Calculated properties

## cubic gallium phosphide, vacant P site (VP), charge 0, spin 1/2, about Cs symmetry, nucleus: P with 4 Ga at 2.35 to 2.39 Å, 4.54 Å from the atom with the most spin, mean of 2 alike
PBEsol on HSE06 geometries results
remark: this charge is never the stable one; the isotropic part lacks core polarization; in a test radical the isotropic part was over 25% off the all-electron value
³¹P isotropic hyperfine interaction a_iso: 50.8 MHz
axial hyperfine parameter b of phosphorus-31 (with A∥ = a + 2b): 8.49 MHz

## zinc-blende indium phosphide, indium–phosphorus divacancy (VIn–VP), charge +1, spin 1/2, about Cs symmetry, nucleus: P with 4 In at 2.55 to 2.57 Å, 4.07 Å from the atom with the most spin
DD-PBE0 on HSE06 geometries results
remark: the isotropic part lacks core polarization
³¹P isotropic hyperfine interaction a_iso: 22.4 MHz
axial hyperfine parameter b of phosphorus-31 (with A∥ = a + 2b): 16.5 MHz